At the transition-state theory on r2SCAN+rVV10 level, the reaction Si-O + HCl → Si-Cl + H-O of one molecule with one Si-O bond in densified SiO₂ glass (single typical site: bond length 1.62 Å, Si under attack with 4 O neighbors, departing O with 2 Si neighbors and a bond angle of 139°) (remark: not checked against measurements; the glass is a bond-switching model; the attacked bond doesn't fully break; no tunnelling or back reaction) shows a log10 of the frequency factor in s⁻¹ at 25 °C, zero-point term included of 13.9, a log10 of the reaction rate constant k in s⁻¹ at 400 °C, starting from the molecular precursor state beside the bond of 2.3, a log10 of the rate in s⁻¹, normalized per bond, at the equilibrium gas loading for 1 bar and 400 °C of -11.2, a log10 of the frequency factor in s⁻¹ at 400 °C, zero-point term included of 13.3, a log10 of the reaction rate constant k in s⁻¹ at 900 °C, starting from the molecular precursor state beside the bond of 6.8 and a log10 of the rate in s⁻¹, normalized per bond, at the equilibrium gas loading for 1 bar and 900 °C of -4.1.
According to r2SCAN+rVV10, the etch step *AlBr + HBr(g) → *AlBr-Br + H (on 1 Br) (HBr splitting its H-Br bond; once the site has reacted with 1 HBr) on bare amorphous Al2O3 (at a site with one Al that starts bonded to O at 1.71, O at 1.79, O at 1.82 and Br at 2.27 Å, 1.11 nm² cell) (remark: one patch of a glass that a learned potential made; other bonds change too; the product isn't quite the equation's) has a zero-point energy difference, product minus isolated reactants of 0.04 eV.